Simulation summary

Task: estimate the B3LYP-D4/C-PCM result for the first transition state in the aqueous cleavage of the Ga-N bond of Ga(OH)2(H2O)-NHGa(OH)2(H2O) (a cluster model of GaN) by HF (3 further explicit waters, etchant at 1 mol/L, a path on which the metal first binds the new group; at this point: Ga-F forms).
Answer: gallium–nitrogen separation along the bond to the leaving group 1.963 Å, imag. freq. (abs. value) 97 1/cm, r(Ga–F, forming) 2.506 Å and angle between the incoming and leaving groups at the reaction center 79 deg